First-principles data

Q: What does r2SCAN give for monoclinic Li$_{2}$Hg(HF$_{2}$)F$_{4}$ in #12?
A: The maximum sphere-projected spin moment is 0.32 μ_B.

Task: estimate the r2SCAN result for orthorhombic SrPa$_{2}$F$_{11}$ in #72.
Answer: calculated band gap of the insulating spin channel 5.91 eV

Task: estimate the r2SCAN result for orthorhombic Y$_{3}$Ag$_{4}$Zn$_{2}$ in #38.
Answer: wavelength of the reflectance dip 670 nm and reflectance at the dip 49 %

Task: estimate the r²SCAN with spin–orbit coupling result for monoclinic PdGeSe$_{3}$ in #12.
Answer: valence-band spin splitting Δ$_{v}$ 0.00 meV, valence-band spin-splitting constant 0.00 eV Å, spin-splitting energy ΔE (CB) 0.00 meV and linear spin-splitting coefficient of the conduction band 0.00 eV Å